Relaxed structures from a DFT study of these cases:
- an antiparallel bilayer of MgBr2 in AbC AcB stacking; sites lettered from the bottom, anions in capitals
- an antiparallel bilayer of MgBr2 midway between AbC AcB and AbC BaC stacking; sites lettered from the bottom, anions in capitals
- an antiparallel bilayer of MgBr2 in AbC CbA stacking; sites lettered from the bottom, anions in capitals
- an antiparallel bilayer of MgBr2 sliding from AbC AcB to AbC BaC stacking; sites lettered from the bottom, anions in capitals
- an antiparallel bilayer of MgBr2 with its upper layer shifted 1/6 of the cell's long diagonal from AbC CbA stacking; sites lettered from the bottom, anions in capitals
- an antiparallel bilayer of MgBr2 with its upper layer shifted 5/12 of the cell's long diagonal from AbC CbA stacking; sites lettered from the bottom, anions in capitals

They can include metastable forms, forms that only their symmetry keeps from distorting, and reference structures, such as a clean host or a free molecule. Many lattices were held, and may come from another functional.

A free-standing sheet (4 Br and 2 Mg atoms), relaxed in r2SCAN+rVV10:
6
Lattice="3.3088 -1.9103 0 3.3088 1.9103 0 0 0 24" pbc="T T F"
Br 0 0 7.047
Mg 2.206 0 8.547
Br 4.412 0 10.048
Br 4.412 0 13.952
Mg 2.206 0 15.453
Br 0 0 16.953

A free-standing sheet (4 Br and 2 Mg atoms), relaxed in r2SCAN+rVV10 with the layers' lateral shift held:
6
Lattice="3.3088 -1.9103 0 3.3088 1.9103 0 0 0 24" pbc="T T F"
Br 0.005 0 7.181
Mg 2.208 0 8.68
Br 4.404 0 10.18
Br 5.522 0 13.82
Mg 3.307 0 15.32
Br 1.098 0 16.819

A free-standing sheet (4 Br and 2 Mg atoms), relaxed in r2SCAN+rVV10:
6
Lattice="3.3088 -1.9103 0 3.3088 1.9103 0 0 0 24" pbc="T T F"
Br 0 0 7.35
Mg 2.206 0 8.849
Br 4.412 0 10.349
Br 0 0 13.651
Mg 4.412 0 15.151
Br 2.206 0 16.65

A free-standing sheet (4 Br and 2 Mg atoms), relaxed in r2SCAN+rVV10 with the layers' lateral shift held:
6
Lattice="3.3088 -1.9103 0 3.3088 1.9103 0 0 0 24" pbc="T T F"
Br 6.615 0 7.325
Mg 2.205 0 8.824
Br 4.415 0 10.323
Br 0.549 0 13.677
Mg 4.964 0 15.176
Br 2.759 0 16.675

A free-standing sheet (4 Br and 2 Mg atoms), relaxed in r2SCAN+rVV10 with the layers' lateral shift held:
6
Lattice="3.3088 -1.9103 0 3.3088 1.9103 0 0 0 24" pbc="T T F"
Br 6.617 0 7.295
Mg 2.205 0 8.794
Br 4.413 0 10.294
Br 1.104 0 13.706
Mg 5.514 0 15.206
Br 3.308 0 16.705

A free-standing sheet (4 Br and 2 Mg atoms), relaxed in rev-vdW-DF2:
6
Lattice="3.3197 -1.9166 0 3.3197 1.9166 0 0 0 24" pbc="T T F"
Br 0 0 7.064
Mg 2.213 0 8.575
Br 4.426 0 10.088
Br 4.426 0 13.912
Mg 2.213 0 15.425
Br 0 0 16.936

A free-standing sheet (4 Br and 2 Mg atoms), relaxed in rev-vdW-DF2 with the layers' lateral shift held:
6
Lattice="3.3197 -1.9166 0 3.3197 1.9166 0 0 0 24" pbc="T T F"
Br 0.006 0 7.18
Mg 2.216 0 8.692
Br 4.417 0 10.204
Br 5.541 0 13.796
Mg 3.317 0 15.308
Br 1.101 0 16.82

A free-standing sheet (4 Br and 2 Mg atoms), relaxed in rev-vdW-DF2:
6
Lattice="3.3197 -1.9166 0 3.3197 1.9166 0 0 0 24" pbc="T T F"
Br 0 0 7.347
Mg 2.213 0 8.858
Br 4.426 0 10.37
Br 0 0 13.63
Mg 4.426 0 15.142
Br 2.213 0 16.653

A free-standing sheet (4 Br and 2 Mg atoms), relaxed in rev-vdW-DF2 with the layers' lateral shift held:
6
Lattice="3.3197 -1.9166 0 3.3197 1.9166 0 0 0 24" pbc="T T F"
Br 6.637 0 7.314
Mg 2.212 0 8.825
Br 4.43 0 10.337
Br 0.551 0 13.663
Mg 4.98 0 15.175
Br 2.768 0 16.686

A free-standing sheet (4 Br and 2 Mg atoms), relaxed in rev-vdW-DF2 with the layers' lateral shift held:
6
Lattice="3.3197 -1.9166 0 3.3197 1.9166 0 0 0 24" pbc="T T F"
Br -0.001 0 7.293
Mg 2.213 0 8.804
Br 4.427 0 10.316
Br 1.108 0 13.684
Mg 5.532 0 15.196
Br 3.319 0 16.707

A free-standing sheet (4 Br and 2 Mg atoms), relaxed in optB86b-vdW:
6
Lattice="3.3135 -1.913 0 3.3135 1.913 0 0 0 24" pbc="T T F"
Br 0 0 7.066
Mg 2.209 0 8.58
Br 4.418 0 10.095
Br 4.418 0 13.905
Mg 2.209 0 15.42
Br 0 0 16.934

A free-standing sheet (4 Br and 2 Mg atoms), relaxed in optB86b-vdW with the layers' lateral shift held:
6
Lattice="3.3135 -1.913 0 3.3135 1.913 0 0 0 24" pbc="T T F"
Br 0.007 0 7.182
Mg 2.212 0 8.695
Br 4.408 0 10.21
Br 5.531 0 13.79
Mg 3.311 0 15.305
Br 1.098 0 16.818

A free-standing sheet (4 Br and 2 Mg atoms), relaxed in optB86b-vdW:
6
Lattice="3.3135 -1.913 0 3.3135 1.913 0 0 0 24" pbc="T T F"
Br 0 0 7.344
Mg 2.209 0 8.857
Br 4.418 0 10.371
Br 0 0 13.628
Mg 4.418 0 15.143
Br 2.209 0 16.656

A free-standing sheet (4 Br and 2 Mg atoms), relaxed in optB86b-vdW with the layers' lateral shift held:
6
Lattice="3.3135 -1.913 0 3.3135 1.913 0 0 0 24" pbc="T T F"
Br 6.624 0 7.31
Mg 2.208 0 8.824
Br 4.422 0 10.338
Br 0.55 0 13.662
Mg 4.971 0 15.176
Br 2.763 0 16.69

A free-standing sheet (4 Br and 2 Mg atoms), relaxed in optB86b-vdW with the layers' lateral shift held:
6
Lattice="3.3135 -1.913 0 3.3135 1.913 0 0 0 24" pbc="T T F"
Br -0.001 0 7.291
Mg 2.209 0 8.804
Br 4.419 0 10.319
Br 1.105 0 13.681
Mg 5.522 0 15.196
Br 3.313 0 16.709

A free-standing sheet (4 Br and 2 Mg atoms), relaxed in LDA:
6
Lattice="3.2524 -1.8778 0 3.2524 1.8778 0 0 0 24" pbc="T T F"
Br 0 0 7.128
Mg 2.168 0 8.624
Br 4.337 0 10.122
Br 4.337 0 13.878
Mg 2.168 0 15.376
Br 0 0 16.872

A free-standing sheet (4 Br and 2 Mg atoms), relaxed in LDA with the layers' lateral shift held:
6
Lattice="3.2524 -1.8778 0 3.2524 1.8778 0 0 0 24" pbc="T T F"
Br 0.004 0 7.25
Mg 2.17 0 8.746
Br 4.331 0 10.244
Br 5.426 0 13.756
Mg 3.251 0 15.254
Br 1.081 0 16.75

A free-standing sheet (4 Br and 2 Mg atoms), relaxed in LDA:
6
Lattice="3.2524 -1.8778 0 3.2524 1.8778 0 0 0 24" pbc="T T F"
Br 0 0 7.437
Mg 2.168 0 8.933
Br 4.337 0 10.431
Br 0 0 13.569
Mg 4.337 0 15.067
Br 2.168 0 16.563

A free-standing sheet (4 Br and 2 Mg atoms), relaxed in LDA with the layers' lateral shift held:
6
Lattice="3.2524 -1.8778 0 3.2524 1.8778 0 0 0 24" pbc="T T F"
Br 6.503 0 7.402
Mg 2.167 0 8.898
Br 4.339 0 10.396
Br 0.541 0 13.604
Mg 4.879 0 15.102
Br 2.711 0 16.598

A free-standing sheet (4 Br and 2 Mg atoms), relaxed in LDA with the layers' lateral shift held:
6
Lattice="3.2524 -1.8778 0 3.2524 1.8778 0 0 0 24" pbc="T T F"
Br -0.001 0 7.376
Mg 2.168 0 8.872
Br 4.337 0 10.37
Br 1.085 0 13.63
Mg 5.42 0 15.128
Br 3.252 0 16.624

A free-standing sheet (4 Br and 2 Mg atoms), relaxed in r2SCAN+rVV10 with the layers' lateral shift held:
6
Lattice="3.3088 -1.9103 0 3.3088 1.9103 0 0 0 24" pbc="T T F"
Br 3.308 1.906 7.248
Mg 2.205 -0.002 8.748
Br 4.413 0.006 10.248
Br 1.104 0.472 13.752
Mg 5.514 0.479 15.252
Br 3.308 0.482 16.752
